Calculated properties

orthorhombic Al$_6$CoNi$_4$Rh [Pmm2, No. 25] by r2SCAN+rVV10 → density of electronic states g(E) within roughly 0.4 eV on either side of the Fermi level 0.399 states/eV per atom, spin polarisation near the Fermi level -7.74 %, largest on-site spin moment 1.101 μ_B
rhombohedral AuPd$_2$Si$_4$ [R$\bar{3}$m, No. 166] by HISS → density of electronic states g(E) within roughly 0.4 eV on either side of the Fermi level 0.243 states/eV per atom
tetragonal Al$_3$Sc$_{12}$Ti [P4/mmm, No. 123], Ta-on-Sc substitution (Ta$_{Sc}$) (site 1 of 5), 1 out of 24 by DFT (PBEsol) → density of electronic states g(E) within roughly 0.4 eV on either side of the Fermi level 1.274 states/eV per atom
triclinic AlC$_2$Ge$_{13}$ [P1, No. 1], widely separated impurity pair by HSE12s → density of electronic states g(E) within roughly 0.4 eV on either side of the Fermi level 0.121 states/eV per atom
Sr2Zn3InGe4 [P-4m2], Si substituting for Ge (site 3 of 3), 25% Si by HSE06 hybrid DFT → density of electronic states g(E) within roughly 0.4 eV on either side of the Fermi level 0.156 states/eV per atom
hexagonal MoN$_4$TaW$_2$ [P$\bar{6}$m2, No. 187], O-on-N substitution (O$_{N}$) (next to 3 Mo and 3 W), 1 out of 16 by HSE06 hybrid DFT → density of electronic states g(E) within roughly 0.4 eV on either side of the Fermi level 0.267 states/eV per atom
orthorhombic MnNi$_3$Rh$_3$Ta [Amm2, No. 38] by BEEF-vdW → density of electronic states g(E) within roughly 0.4 eV on either side of the Fermi level 0.994 states/eV per atom, spin polarisation near the Fermi level 3.40 %, largest on-site spin moment 3.507 μ_B, alloy formation enthalpy from the P4/mmm parent compounds TaMnRh$_6$ and TaMnNi$_6$ 1.232 meV atom⁻¹
tetragonal MoNbW$_6$ [P4/mmm, No. 123], Sc-on-Nb substitution (Sc$_{Nb}$), 1 out of 4 by DFT (PBEsol) → density of electronic states g(E) within roughly 0.4 eV on either side of the Fermi level 0.432 states/eV per atom
TiWPt2Al4 [Pmm2], neutral Al vacancy (site 2 of 4), 32-atom cell by rev-vdW-DF2 → density of electronic states g(E) within roughly 0.4 eV on either side of the Fermi level 0.609 states/eV per atom
tetragonal MnTa$_2$ [I4/mmm, No. 139] by HSE12 → density of electronic states g(E) within roughly 0.4 eV on either side of the Fermi level 0.267 states/eV per atom
tetragonal MgSn$_9$Y$_2$ [P4/mmm, No. 123], Ti-on-Y substitution (Ti$_{Y}$), 1 out of 4 by r2SCAN meta-GGA → density of electronic states g(E) within roughly 0.4 eV on either side of the Fermi level 0.492 states/eV per atom
cubic AlCoRu [F$\bar{4}$3m, No. 216] by DFT (PBEsol) → density of electronic states g(E) within roughly 0.4 eV on either side of the Fermi level 0.963 states/eV per atom, spin polarisation near the Fermi level 2.70 %, largest on-site spin moment 1.562 μ_B
cubic AlPt$_3$ [Pm$\bar{3}$m, No. 221], Pb-on-Al substitution (Pb$_{Al}$), 1 out of 8 by HSEsol → density of electronic states g(E) within roughly 0.4 eV on either side of the Fermi level 0.456 states/eV per atom
La3Cu2BiO8 [P4mm], Fe substituting for Cu (site 1 of 2), 1 in 4 by r2SCAN+rVV10 → density of electronic states g(E) within roughly 0.4 eV on either side of the Fermi level 0.104 states/eV per atom, largest on-site spin moment 2.729 μ_B
cubic Laves phase CaPd$_2$, Na-on-Ca substitution (Na$_{Ca}$), Na doping level: 25% by SCAN → density of electronic states g(E) within roughly 0.4 eV on either side of the Fermi level 0.444 states/eV per atom
Ge7C5 [Cm], Al substituting for Ge (site 5 of 7), 1 in 21 by HSE06 hybrid DFT → density of electronic states g(E) within roughly 0.4 eV on either side of the Fermi level 0.079 states/eV per atom
cubic Co$_4$InSe$_8$ [F$\bar{4}$3m, No. 216], Sn-on-In substitution (Sn$_{In}$), 1 out of 4 by HISS → density of electronic states g(E) within roughly 0.4 eV on either side of the Fermi level 0.256 states/eV per atom
cubic Co$_7$Ge$_6$Zr$_4$ [Im$\bar{3}$m, No. 229], Fe-on-Co substitution (Fe$_{Co}$) (6-fold site), 1 out of 14 by DFT (PBEsol) → density of electronic states g(E) within roughly 0.4 eV on either side of the Fermi level 0.515 states/eV per atom
hexagonal Pd$_2$Sn [P$\bar{6}$2m, No. 189], neutral Sn vacancy defect (Vac$_{Sn}$) (9-fold site), 27 atoms/cell by HSE06 hybrid DFT → density of electronic states g(E) within roughly 0.4 eV on either side of the Fermi level 0.306 states/eV per atom
monoclinic La$_3$Pb$_4$Ru$_4$Si$_4$Y [Cm, No. 8] by DFT (PBEsol) → density of electronic states g(E) within roughly 0.4 eV on either side of the Fermi level 0.445 states/eV per atom, alloy formation enthalpy from the P21/m parent compounds LaRuPbSi and YRuPbSi 4.670 meV atom⁻¹
tetragonal In$_3$MgSr [I$\bar{4}$m2, No. 119] by DFT (PBEsol) → density of electronic states g(E) within roughly 0.4 eV on either side of the Fermi level 0.284 states/eV per atom
tetragonal AgLaYZn [P4mm, No. 99] by r2SCAN meta-GGA → density of electronic states g(E) within roughly 0.4 eV on either side of the Fermi level 0.859 states/eV per atom
hexagonal CaGaGeRh$_3$ [P$\bar{6}$m2, No. 187], neutral Ca vacancy defect (Vac$_{Ca}$), 36 atoms/cell by r2SCAN meta-GGA → density of electronic states g(E) within roughly 0.4 eV on either side of the Fermi level 0.487 states/eV per atom
monoclinic Pd$_7$Pt$_5$ [Cm, No. 8], Ag-on-Pd substitution (Ag$_{Pd}$) (site 4 of 7), 1 out of 21 by HSE12 → density of electronic states g(E) within roughly 0.4 eV on either side of the Fermi level 0.986 states/eV per atom